Computed values

With r2SCAN meta-GGA, we obtain for orthorhombic ordered Ge0.25Si0.75 (Pmc21) (applied [001]–[100] shear of +6.75%) an energy relative to the unstrained cell of 15.30 meV/atom and a shear stress of 3.502 GPa.

With GFN1-xTB (tight binding), we obtain for rhombohedral ordered In0.25Ga0.25Al0.5P (R3m) (under uniaxial strain of -0.75% in the [0001] direction) an energy relative to the unstrained cell of 0.450 meV/atom and a uniaxial stress, positive in tension of -0.854 GPa.

Calculations on Sn4GeSi3 (Pmm2) (+2.4% biaxial strain in the (010) plane, other dimensions held) with DFT (PBEsol) yield an energy relative to the unstrained cell of 12.85 meV/atom and a mean in-plane stress, positive in tension of 2.984 GPa.

With MACE-MPA-0 (machine-learned potential), we obtain for monoclinic LaYNb2O8 (C2) ((010) biaxial strain, ε = +4.5%) an energy relative to the unstrained cell of 38.25 meV/atom and a mean in-plane stress, positive in tension of 8.943 GPa.

Calculations on monoclinic ordered CoGe0.25Si0.75 (P21) (under uniaxial strain of +1.2% in the [010] direction) with SevenNet-l3i5 (machine-learned potential) yield an energy relative to the unstrained cell of 0.924 meV/atom and a uniaxial stress, positive in tension of 2.063 GPa.

With MACE-MPA-0 (machine-learned potential), we obtain for monoclinic In6PAs5 (Pm) (applied [001]–[100] shear of +1.5%) an energy relative to the unstrained cell of 0.392 meV/atom and a shear stress of 0.283 GPa.

With CHGNet 0.3.0 (machine-learned potential), we obtain for Y3TaO7 (C2221) (+2% uniaxial strain along [010]) an energy relative to the unstrained cell of 3.088 meV/atom and a uniaxial stress, positive in tension of 3.645 GPa.

Calculations on trigonal Pb2SnNb3O9 (P-3m1) (under uniaxial strain of -1% in the [11-20] direction) with PET-OMAD-S (machine-learned potential) yield an energy relative to the unstrained cell of 0.406 meV/atom and a uniaxial stress, positive in tension of -0.993 GPa.

With rigid-ion Morse (force field), we obtain for monoclinic SnSi2O6 (C2) (-2.4% biaxial (001) strain at constant perpendicular cell length) (remark: doubtful: it relaxed to a cell whose proportions differ from the given one's by over 8%) an energy relative to the unstrained cell of 3.362 meV/atom and a mean in-plane stress, positive in tension of -1.562 GPa.

With DFT (PBEsol), we obtain for a sheet of GeAsSe (+3% biaxial strain in its plane) an energy relative to the unstrained cell of 11.94 meV/atom and a mean in-plane stress, positive in tension of 1.483 N/m.

Calculations on tetragonal KLaZrTiO6 (I-4) ((001) biaxial strain, ε = -1.5%) with PET-MAD-S 1.6 (machine-learned potential) yield an energy relative to the unstrained cell of 5.479 meV/atom and a mean in-plane stress, positive in tension of -4.637 GPa.

Calculations on antifluorite Mg2Sn (applied [001]–[110] shear of +4.5%) with PET-OMAD-S (machine-learned potential) yield an energy relative to the unstrained cell of 4.025 meV/atom and a shear stress of 1.123 GPa.

Calculations on spinel MgAl2S4 ((001) biaxial strain, ε = +0.5%) with DFT (PBE) yield an energy relative to the unstrained cell of 0.243 meV/atom and a mean in-plane stress, positive in tension of 0.401 GPa.

With PET-MAD-S 1.6+D3(BJ) (machine-learned potential), we obtain for orthorhombic ordered Ba0.5Sr0.5Hf0.5Ti0.5O3 (Pmmm) ((001) biaxial strain, ε = +0.5%) an energy relative to the unstrained cell of 0.722 meV/atom and a mean in-plane stress, positive in tension of 1.733 GPa.

With MACE-MPA-0+D3(BJ) (machine-learned potential), we obtain for tetragonal ordered Sc0.6Ga0.2Al0.2N (I4mm) ((001) biaxial strain, ε = +0.75%) an energy relative to the unstrained cell of 1.354 meV/atom and a mean in-plane stress, positive in tension of 2.737 GPa.

With PBE+D3(BJ), we obtain for HfSSe (P3m1) (-1% biaxial strain in the (0001) plane) an energy relative to the unstrained cell of 2.372 meV/atom and a mean in-plane stress, positive in tension of -1.613 GPa.